ScHfRuCu [P4mm] / DFT (r2SCAN) (remark: metallic, and in good metals electrons carry most of the heat) / ratio of bulk modulus to shear modulus 2.14 / longitudinal elastic wave velocity (v_l) 4.83 km/s / shear sound velocity 2.59 km/s / v_m 2.89 km/s / characteristic Debye temperature Θ 336 K / minimum phonon thermal conductivity 0.85 W m⁻¹ K⁻¹
Sr2TmReO6 [Fm-3m] / DFT (r2SCAN) / ratio of bulk modulus to shear modulus 2.36 / longitudinal elastic wave velocity (v_l) 5.84 km/s / shear sound velocity 3.04 km/s / v_m 3.40 km/s / characteristic Debye temperature Θ 422 K / minimum phonon thermal conductivity 1.2 W m⁻¹ K⁻¹
Ni7InP2 [I4/mmm] / DFT (r2SCAN) (remark: metallic, and in good metals electrons carry most of the heat) / ratio of bulk modulus to shear modulus 2.60 / longitudinal elastic wave velocity (v_l) 5.96 km/s / shear sound velocity 3.00 km/s / v_m 3.37 km/s / characteristic Debye temperature Θ 438 K / minimum phonon thermal conductivity 1.3 W m⁻¹ K⁻¹
RuRh4In5 [P4/mmm] / DFT (r2SCAN) (remark: metallic, and in good metals electrons carry most of the heat) / ratio of bulk modulus to shear modulus 2.47 / longitudinal elastic wave velocity (v_l) 4.94 km/s / shear sound velocity 2.53 km/s / v_m 2.84 km/s / characteristic Debye temperature Θ 332 K / minimum phonon thermal conductivity 0.86 W m⁻¹ K⁻¹
RbTbS2 [R-3m] / r2SCAN+rVV10 / ratio of bulk modulus to shear modulus 1.61 / longitudinal elastic wave velocity (v_l) 4.36 km/s / shear sound velocity 2.54 km/s / v_m 2.82 km/s / characteristic Debye temperature Θ 279 K / minimum phonon thermal conductivity 0.58 W m⁻¹ K⁻¹
Nb2RhIr3 [Cmmm] / DFT (r2SCAN) (remark: metallic, and in good metals electrons carry most of the heat) / ratio of bulk modulus to shear modulus 2.18 / longitudinal elastic wave velocity (v_l) 5.51 km/s / shear sound velocity 2.94 km/s / v_m 3.28 km/s / characteristic Debye temperature Θ 395 K / minimum phonon thermal conductivity 1.0 W m⁻¹ K⁻¹
C11H14N2OS [P-1] / r2SCAN+rVV10 / ratio of bulk modulus to shear modulus 2.08 / longitudinal elastic wave velocity (v_l) 3.67 km/s / shear sound velocity 1.99 km/s / v_m 2.22 km/s / characteristic Debye temperature Θ 317 K / minimum phonon thermal conductivity 0.98 W m⁻¹ K⁻¹
Fe(SO4)F [P-1] / r2SCAN+U / ratio of bulk modulus to shear modulus 1.61 / longitudinal elastic wave velocity (v_l) 5.52 km/s / shear sound velocity 3.22 km/s / v_m 3.57 km/s / characteristic Debye temperature Θ 462 K / minimum phonon thermal conductivity 1.3 W m⁻¹ K⁻¹
Sc4Ru2PdCu [R-3m] / DFT (r2SCAN) (remark: metallic, and in good metals electrons carry most of the heat) / ratio of bulk modulus to shear modulus 2.60 / longitudinal elastic wave velocity (v_l) 5.40 km/s / shear sound velocity 2.72 km/s / v_m 3.05 km/s / characteristic Debye temperature Θ 355 K / minimum phonon thermal conductivity 0.92 W m⁻¹ K⁻¹
SrYSe2 [R-3m] / r2SCAN+rVV10 (remark: metallic, and in good metals electrons carry most of the heat) / ratio of bulk modulus to shear modulus 1.61 / longitudinal elastic wave velocity (v_l) 4.76 km/s / shear sound velocity 2.78 km/s / v_m 3.08 km/s / characteristic Debye temperature Θ 308 K / minimum phonon thermal conductivity 0.65 W m⁻¹ K⁻¹
Mn3Pt4Al [I4/mmm] / DFT (r2SCAN) (remark: metallic, and in good metals electrons carry most of the heat) / ratio of bulk modulus to shear modulus 2.11 / longitudinal elastic wave velocity (v_l) 4.69 km/s / shear sound velocity 2.53 km/s / v_m 2.82 km/s / characteristic Debye temperature Θ 343 K / minimum phonon thermal conductivity 0.90 W m⁻¹ K⁻¹
BaPd5Si3 [Cmcm] / DFT (r2SCAN) (remark: metallic, and in good metals electrons carry most of the heat) / ratio of bulk modulus to shear modulus 2.79 / longitudinal elastic wave velocity (v_l) 4.85 km/s / shear sound velocity 2.39 km/s / v_m 2.68 km/s / characteristic Debye temperature Θ 306 K / minimum phonon thermal conductivity 0.78 W m⁻¹ K⁻¹
TiCrGe [Pnma] / DFT (r2SCAN) (remark: metallic, and in good metals electrons carry most of the heat) / ratio of bulk modulus to shear modulus 1.45 / longitudinal elastic wave velocity (v_l) 5.95 km/s / shear sound velocity 3.56 km/s / v_m 3.94 km/s / characteristic Debye temperature Θ 474 K / minimum phonon thermal conductivity 1.2 W m⁻¹ K⁻¹
Zr2Zn2GaAl [P-6m2] / DFT (r2SCAN) (remark: metallic, and in good metals electrons carry most of the heat) / ratio of bulk modulus to shear modulus 1.38 / longitudinal elastic wave velocity (v_l) 5.96 km/s / shear sound velocity 3.62 km/s / v_m 4.00 km/s / characteristic Debye temperature Θ 460 K / minimum phonon thermal conductivity 1.1 W m⁻¹ K⁻¹
BaPd(IO3)4 [P1] / DFT (r2SCAN) / ratio of bulk modulus to shear modulus 1.27 / longitudinal elastic wave velocity (v_l) 2.99 km/s / shear sound velocity 1.85 km/s / v_m 2.04 km/s / characteristic Debye temperature Θ 237 K / minimum phonon thermal conductivity 0.57 W m⁻¹ K⁻¹
Y12Co5In [Immm] / DFT (r2SCAN) (remark: metallic, and in good metals electrons carry most of the heat) / ratio of bulk modulus to shear modulus 1.80 / longitudinal elastic wave velocity (v_l) 4.19 km/s / shear sound velocity 2.37 km/s / v_m 2.63 km/s / characteristic Debye temperature Θ 269 K / minimum phonon thermal conductivity 0.58 W m⁻¹ K⁻¹